SevenNet-l3i5 (machine-learned potential) predicts that MoTi5N6 (P-3m1, trigonal) (remark: without LO-TO splitting) has a top zone-centre optical mode of 599 1/cm. SevenNet-0 (machine-learned potential) gives V2Hf2C3 (I4/mmm, tetragonal) (remark: without LO-TO splitting) a top zone-centre optical mode of 702 1/cm. GGA-PBEsol gives Sn3Ge2Si (Imm2, orthorhombic) (remark: without LO-TO splitting) a top zone-centre optical mode of 365 1/cm. GGA-PBEsol predicts that chalcopyrite SnCdAs2 (-0.5% (100) biaxial strain) (remark: without LO-TO splitting) has a top zone-centre optical mode of 224 1/cm. r²SCAN predicts that InGa3Sb4 (P-43m) (remark: without LO-TO splitting) has a top zone-centre optical mode of 209 1/cm. GGA-PBEsol gives Au2CdGeSe2Te2 (Fmm2) (on the lattice of Ag2CdGeSe2Te2) (remark: without LO-TO splitting) a top zone-centre optical mode of 220 1/cm. GGA-PBEsol gives Pd2Fe2Cr (I4/mmm, tetragonal) (remark: doubtful; without LO-TO splitting) a top zone-centre optical mode of 248 1/cm. r²SCAN predicts that TaRu5Si4 (P4/mmm) (at 2 GPa) (remark: without LO-TO splitting) has a top zone-centre optical mode of 462 1/cm. PET-OMAD-S (machine-learned potential) predicts that Cd2NH (R-3m, rhombohedral) (remark: without LO-TO splitting) has a top zone-centre optical mode of 714 1/cm. GGA-PBEsol gives Pb4Sr2Sb3As (Cm, monoclinic) (remark: without LO-TO splitting) a top zone-centre optical mode of 152 1/cm. HSE12s+SOC predicts that In2AuTi (P4/mmm, tetragonal) (uniaxial strain ∥ [001]: -3.6%) (remark: without LO-TO splitting) has a top zone-centre optical mode of 243 1/cm. GGA-PBEsol gives HgPbF6 (R-3) (remark: without LO-TO splitting) a top zone-centre optical mode of 493 1/cm.